{"formula": "ordered Ga₀.₁₂₅Al₀.₈₇₅N", "sg": "No. 8", "case": "Re on the Ga site (ReGa), an ordered alloy", "xc": "r2SCAN with HSE06 band edges", "remark": "spin-orbit coupling matters here, and is left out; less sure for a partly filled d or f shell; the host's gap may be too narrow", "transition level above valence band (-1/-2) [eV]": 4.92, "transition level below conduction band (-1/-2) [eV]": 0.31}
{"formula": "ordered Ga₀.₅Al₀.₅Sb", "sg": "No. 115", "case": "Mg on the Ga site (MgGa), an ordered alloy", "xc": "DD-RSH-CAM + a hydrogenic model with r2SCAN's band mass", "remark": "spin-orbit coupling matters here, and is left out; this method missed its lab check", "transition level above valence band (0/-1) [eV]": 0.02, "transition level below conduction band (0/-1) [eV]": 1.14}
{"formula": "beta-Si3N4", "sg": "P63/m", "case": "O on N's site next to a vacancy of N, on the N site with 3 Si neighbours at a mean 1.73 Å and the N site with 3 Si neighbours at a mean 1.74 Å, net spin 0 μB at charge -2 and 1 μB at charge -3", "xc": "r²SCAN", "remark": "this method missed its lab check", "transition level above valence band (-2/-3) [eV]": 4.40, "transition level below conduction band (-2/-3) [eV]": 0.59}
{"formula": "YAG garnet", "case": "Ce on the Al site (CeAl), on the 16a site with 6 O neighbours at a mean 1.92 Å", "xc": "HSE", "remark": "less sure for a partly filled d or f shell; the host's gap may be too narrow; not checked against measurements", "transition level above valence band (+1/0) [eV]": 3.75, "transition level below conduction band (+1/0) [eV]": 2.53}